Calculations on an O atom (bonded to 2 Ga and 1 Zn; 2.42 Å from the defect) at an O vacancy (charge +2; the missing O was bonded to 2 Ga and 1 Zn; nearest metals Ga at 2.1 Å, Ga at 2.4 Å, Ga at 2.8 Å, Ga at 3.0 Å and Zn at 3.2 Å) in amorphous 1:4:1 indium-gallium-zinc oxide with r²SCAN (remark: such values missed their lab check; a learned potential made the glass) yield a ¹⁷O quadrupole coupling C_Q (eQV_zz/h) of 5.13 MHz and an asymmetry parameter of the nuclear quadrupole interaction of 0.32.
With r2SCAN+rVV10, we obtain for the etch step (*N)2(*NH)SiCl + HCl(g) + H2O(g) → (*N)(*NH)SiCl2 + *NH + H2O(g) (HCl breaking the Si-N back bond (to *N), with H2O as the proton's relay) on β-Si3N4(0001) surface with 6.0 NH2 groups and 6.0 NH groups per nm² (lateral cell size: 1.50 nm²) (remark: this method missed its lab check on barriers; a better way to the gas may need less; a higher saddle may lie on the way; a proton is already shared or passed in the adsorbed state) a ΔE_overall (maximum of later-state minus earlier-state energy, incl. desorption) of 3.72 eV.
With r2SCAN molecular dynamics, we obtain for the recoil ejection of H from the surface of bare p(2×2) buckled-dimer (100) surface of silicon modified by adding 1.7 HCl per square nanometer (PKA: H with 1 H–Si bond to the surface, depth from topmost atom: 0.51 Å, E_PKA = 3.706 eV, direction: outward normal, cell: 1.18 nm², temperature: 0 K, one trajectory) a F_restoring on H at t = 2.14 fs of 2.93 eV/Å, a F_restoring on H at t = 4.94 fs of 2.41 eV/Å, a F_restoring on H at t = 9.17 fs of 0.80 eV/Å and a F_restoring on H at t = 15.19 fs of 0.32 eV/Å.
With DD-r2SCAN, we obtain for a rhodium-on-indium substitution in bixbyite In2O3 in Ia-3 (at the In site with 6 O neighbors (average distance 2.18 Å), spin moment 1 μB in the +1 charge state and 0 μB in the 0 charge state) (remark: such values missed their lab check) a vertical PL energy, conduction band electron captured by the defect at q = +1 of 0.95 eV and a vertical optical transition energy for electron ionization at q = 0 of 2.38 eV.
Calculations on a C atom (in a molecule with no bond to the surface; bonded to H and 2 C; one of 2 alike) of intact adsorbed Pd(acac)2 on α-cristobalite SiO2(101) with 4.9 single silanols per nm² (coverage 0.61 per nm²) with r2SCAN ΔSCF on r2SCAN+rVV10 geometries (remark: not checked against measurements) yield a core-level C 1s binding-energy shift (relative to C bonded to H and 2 C in gaseous Pd(acac)2) of 0.49 eV, an initial-state part of the C 1s shift (relative to C bonded to H and 2 C in gaseous Pd(acac)2) of 1.00 eV and a final-state (screening) part of the C 1s shift (relative to C bonded to H and 2 C in gaseous Pd(acac)2) of -0.51 eV.
With r²SCAN, we obtain for an O atom (neighbours Ga at 1.91 Å (which has 6 O), Ga at 1.98 Å (5 O), In at 2.05 Å (5 O), In at 2.55 Å (6 O); 2.38 Å from the defect) at an O vacancy holding one H (charge -1; as H on metal; the missing O was bonded to 2 In and 1 Ga; nearest metals Ga at 1.9 Å, In at 2.1 Å, In at 2.3 Å, In at 3.2 Å and Ga at 3.3 Å) in amorphous ternary oxide containing indium and gallium in a mole ratio of 2 to 1 (remark: such values missed their lab check; a learned potential made the glass; metals trap two of the electrons, and in HSE06 such forms are almost never as stable as charge +1) a ¹⁷O quadrupole coupling C_Q (eQV_zz/h) of 4.29 MHz and an asymmetry parameter of the nuclear quadrupole interaction of 0.41.
Calculations on Al on Si's site next to P on C's site in 4H-SiC in P63mc (4H polytype, charge 0, on the C site with 4 Si at 1.89 Å and the Si site with 4 C at 1.88 to 1.89 Å, atom: Al with 3 C at 1.94 Å and 1 P at 2.23 Å, part of the defect) with r²SCAN yield a ground-state partial charge on aluminum from Bader analysis of 2.29 e.
With LC-ωPBE-D3(BJ)/SMD//B3LYP-D4, we obtain for F⁻ attack on a Si(OH)3-N(CH3)SiH3 cluster representing SiCN with Si–N bond rupture in aqueous medium (extra explicit waters: 3, etchant: 1 M, mechanism: associative) (remark: this method missed its lab check) a ΔG(separated reactants → adduct IM3) at 25 °C of 42.3 kJ/mol, a G(TS4) − G(separated reactants) for Si-N cleavage at 25 °C of 48.5 kJ/mol and a ΔGPC relative to isolated reactants (T = 25 °C) of 1.1 kJ/mol.
Calculations on polar orthorhombic HfO2 (space group 29) with cation-site Mg at 6.25% and compensating O vacancies on 3.12% of the O sublattice ((111) thin film, in-plane biaxial strain -2%, one Hf30Mg2O62 quasirandom supercell, homogeneous ferroelectric switching with the path passing through the tetragonal polymorph) with r2SCAN+rVV10 (remark: the tetragonal structure is distorted) yield a mean anion displacement between the two polarization states, relative to the cations of 0.512 Å and an effective charge of an anion over its travel of -1.96 e.
With HSE06 on r2SCAN geometries, we obtain for an In atom (bonded to 5 O; to 6 O without the defect; 2.61 Å from the defect) at two interstitial H from a split H2 (charge 0; as one H on metal and a hydroxyl; the metals nearest to either H are Zn at 1.8 Å, In at 2.0 Å, Zn at 2.5 Å, In at 2.6 Å and In at 2.6 Å) in amorphous ternary oxide containing indium and zinc in a mole ratio of 2 to 1 (remark: such values missed their lab check, which had only other elements; a learned potential made the glass) a ¹¹⁵In quadrupolar coupling constant C_Q of 231 MHz.
Calculations on the reaction ZrCl4 → ZrCl3* + Cl* (dissociative adsorption) on bare wurtzite ZnO(10-10) (computational cell spanning 1.34 nm^2) with r2SCAN+rVV10 yield a change in the cell's outward dipole with the products adsorbed, from the surface before the step of -0.20 e Å.
Calculations on an In atom (neighbours O at 2.06, 2.18, 2.20, 2.20 and 2.31 Å; nearest metal Ga at 2.99 Å; 3.96 Å from the defect) at an O vacancy (charge +2; the missing O was bonded to 3 In and 1 Ga; nearest metals In at 2.3 Å, In at 2.3 Å, Ga at 2.5 Å, In at 2.9 Å and Ga at 3.6 Å) in amorphous ternary oxide containing indium and gallium in a mole ratio of 1 to 2 with r2SCAN ΔSCF (remark: not checked against measurements; a learned potential made the glass; includes a lasting rearrangement of the glass; without the cell's charged background, about 0.2 eV higher per unit of positive charge) yield an indium 3d core-level binding energy minus its mean value in the film without defects of 0.41 eV.
Calculations on monolayer GaSe-type InS on a polar α-In2Se3-type In2S3 monolayer (1×1 on 1×1 cells, the polar layer strained to fit, as the polar layer's dipole switches from away from GaSe-type InS to toward it) with HSE06-D3(BJ) on r2SCAN+rVV10 geometries (remark: not checked against measurements) yield a ΔE per unit area of 0.74 meV Å⁻² and a change in electrostatic potential difference (top vacuum minus bottom vacuum) of 3.359 V.
Calculations on Si diffusion in bulk hcp Ru with PBEsol (remark: the same calculation in r2SCAN missed its lab check) yield an energy of substitutional Si relative to the lowest-energy Si configuration there of 0.00 eV and an excess energy of the Si_Ru–V_Ru defect complex over the most favorable Si state there of 2.74 eV.
Calculations on (001) cleavage through a layer of substitutional Re on Mo sites in MoSi2 in I4/mmm (C11b structure, 2.44 Re per nm² or 1 per 4 primitive cells of the plane, charge-neutral cell, cleaved between atomic planes 1.33 Å apart, Si-terminated on both sides, Re at the relaxed surface after cleavage) with r²SCAN yield a vacuum work function (of the face with Re) of 4.59 eV.
Calculations on Hf on Al's site next to a vacancy of Al in α-Al2O3 in R-3c (in its lowest form at each charge) with DD-r2SCAN (remark: the supercell may bias an open shell's anisotropy; not checked against measurements) yield a change in formation energy per unit tensile biaxial strain in the (001) plane for charge state -1 with the Fermi level at the valence band maximum of -318 meV/%, a strain sensitivity of the defect formation energy under [100] uniaxial tensile stress, signed minimum over orientations (q = -1, Fermi level at VBM) of -148 meV/% and a strain coefficient of the formation energy (tension positive) for uniaxial loading along [100] with free lateral relaxation, most positive over orientations, charge -1, Fermi level at EV of -48 meV/%.
With r2SCAN on HSE06 geometries, we obtain for substitutional boron adjacent to substitutional aluminum in cubic diamond (C) (charge +1, spin 1/2, about Cs symmetry, nucleus: C with 4 C at 1.53 to 1.55 Å, 2.37 Å from the atom with the most spin) (remark: probably depends on the cell's size) a Voronoi atomic spin population ρ of 0.027 electrons.
With r²SCAN, we obtain for interstitial K in amorphous Sc2O3 (charge q = +1, average of all cells) (remark: a learned potential made the glass) a q_Bader(K) at the starting point of migration of 0.80 e, an initial-state total magnetic moment for migration of 0.0 μB, a nearest-neighbor distance of K in the initial state of migration of 2.44 Å and an E_strain of the glass (initial state of migration) of 1.04 eV.
Calculations on the reaction Zn-O + CH3OH → Zn-OCH3 + H-O of one molecule with one Zn-O bond in InGaZnO4 (amorphous) (for one 1.97 Å Zn–O bond chosen for a low-energy transition state, attacked Zn bonded to 4 O, leaving O bonded to 2 Zn and 2 In at 84°, 113° and 166° to that bond) with r2SCAN+rVV10 (remark: a learned potential made the glass; other bonds change too) yield a zero-point contribution to the precursor-state energy (referenced to the gas-phase molecule and pristine glass) of 0.08 eV and a reaction-energy zero-point correction ΔZPE (free gas and pristine glass as reference) of 0.10 eV.
Calculations on HfO2:(Al,H) in the polar Pca2₁ phase, 3.12% cation-site Al and 1.56% anion-site H (zero stress, one Hf31AlO63H special quasirandom structure (SQS)) with r2SCAN+rVV10 yield an average volume per cation of 32.88 Å3 and a mean polar shift of the anions from ideal fluorite positions of 0.275 Å.
With HSE06 ΔSCF on r2SCAN geometries, we obtain for a silicon-on-zirconium substitution adjacent to a niobium-on-zirconium substitution in baddeleyite (ZrO2) (charge +1, atom: O with 1 Si at 1.69 Å and 3 Zr at 2.41 to 2.84 Å, 1.7 Å from the defect) (remark: such values missed their lab check) an O 1s binding energy shift with respect to the corresponding site in the pristine bulk of 0.53 eV and an O 1s binding energy minus its site-averaged value in the defect-free lattice of 0.78 eV.
With LAK on r2SCAN geometries, we obtain for an In atom (bonded to 6 O; 3.87 Å from the defect) at an O vacancy holding one H (charge -1; as H on metal; the missing O was bonded to 1 In, 1 Ga and 2 Zn; nearest metals Zn at 1.6 Å, Ga at 1.7 Å, Zn at 2.0 Å, In at 2.6 Å and Zn at 3.2 Å) in amorphous In-Ga-Zn oxide (In:Ga:Zn = 4:2:3) (remark: such values missed their lab check, which had only other elements; a learned potential made the glass; it may ionize in a larger cell; metals trap two of the electrons, and in HSE06 such forms are almost never as stable as charge +1; the sign means little, as η is near 1) a ¹¹⁵In quadrupolar coupling constant C_Q of -269 MHz.
With DD-r2SCAN, we obtain for a vacant oxygen site adjacent to an yttrium-on-hafnium substitution in monoclinic HfO2 (O sublattice position coordinated by 3 Hf atoms, mean separation 2.08 Å, total spin magnetization 0 μB (charge state +1), 1 μB (charge state 0), metastable state of the 0 defect) (remark: the host also self-traps holes; such values missed their lab check) a PL band width W(0 K) for hole capture by the 0 state of 0.53 eV.
With LDA, we obtain for an α-In2Se3-type monolayer of In2Se3 (at +4% biaxial strain, in a form with sixfold metals and the middle anion off-centre, on the polar form's lattice) (remark: not checked against measurements) an E − E_polar of 80.71 meV per 5-atom cell.
Calculations on AlEt3 adsorbed on θ-TaN(0001), with a full layer of NH in the places of the next N (coverage 1.12 per nm², intact) with r2SCAN+rVV10 (remark: an idealized termination) yield a shortest interfacial Al-N bond, adsorbate Al to substrate N of 2.06 Å and a largest Al-C bond length change, adsorbed minus free molecule of 0.060 Å.
With rev-vdW-DF2, we obtain for the band of the bend of OH bonded to two La (mixed with the bend of OH bonded to three La; the 3rd highest in wavenumber of 3 such; one mode per cell) at the reacting site before the step O-H* + MoO2Cl2 → O-MoO2Cl* + HCl on hydroxylated hexagonal La2O3(0001) with 10.0 × 10¹⁴ OH per cm² (slab model with a cell area of 1.2 nm²) (remark: not checked against measurements; one of several forms of this termination) an IR band intensity per simulation cell (electric field along the surface normal) of 6.3 km/mol.
Calculations on V_O with added N near the a-ZrO2/a-SiO2 interface (d_int = 0.3 Å (in a-ZrO2, from interface #1)) with r²SCAN (remark: one site in one model; a lower structure may be missing; not checked against measurements) yield a N binding energy with EF at midgap of a-ZrO2 (free-atom reference, positive = bound) of 4.99 eV.
Calculations on a Ga atom (bonded to 4 O at 1.81 to 2.19 Å; 3.0 Å from the defect's centre; 4.3 Å into the β-Ga2O3 from the interface) at an O vacancy (charge +2; 3.1 Å into the β-Ga2O3 from the interface) in a stack of non-crystalline Al2O3 on the (-201) plane of beta-phase Ga2O3 with r2SCAN ΔSCF on HSE06 geometries (remark: atoms' shifts narrowly missed their lab check; one small model of the interface; the glass has partly ordered) yield a total Ga 2p core-level shift referenced to the mean line of defect-free β-Ga2O3 of 1.08 eV.
With HSE06 on r2SCAN geometries, we obtain for Pmc21 MgZnO2 doped with 1.3×10^21 cm^-3 Al on Mg sites (6.25% substitution) (ordered alloy, neutral dopants in a periodic supercell, undoped r2SCAN lattice parameters, without SOC) (remark: not checked against measurements) a doping-induced valence band edge shift (aligned at the host cores) of -0.053 eV, a fraction of spectral weight preserved at the valence band edge of 95 %, an Al-projected weight of the valence-band edge of 0.1 %, a host-core-aligned shift of the conduction band minimum (CBM) with doping of -0.240 eV, a Bloch character retained by the conduction band edge of 99 % and a fraction of the conduction band edge state on aluminum of 1.3 %.
Calculations on vacancy-mediated calcium diffusion in W in Im-3m (replacing tungsten, with a tungsten-site vacancy as its partner) with optB86b-vdW on r2SCAN geometries (remark: the same calculation in r2SCAN missed its lab check on differences between solutes) yield an activation energy for diffusion including vacancy formation, thermal equilibrium vacancies of 4.70 eV and an Ea for diffusion at constant cv of 1.42 eV.
With LDA, we obtain for HfO2:(Al,V) in the polar Pca2₁ phase, on 9.38% and 9.38% of cation sites respectively (zero stress, one Hf26Al3V3O64 special quasirandom structure (SQS)) (remark: linear only in small fields) an εr^S (static, mean) of 31.2, an εa at fixed strain (static, long axis) of 29.1, an εb at fixed strain (static) of 30.1 and a low-frequency dielectric constant along [001], the polar axis, at constant strain of 34.6.
Calculations on oxygen vacancy in 1:2:1 amorphous In-Ga-Zn oxide (In:Ga:Zn cation ratio) (number of atoms: 171, sample index: 3) with DD-PBE0 + transition-state theory with r2SCAN prefactors (remark: a learned potential made the glass; not checked against measurements; corrected for the glass's own relaxation) yield a log D (base 10, D in cm²/s) at 100 °C with EF pinned at the CBM and trapping in the 0 charge state of -33.2.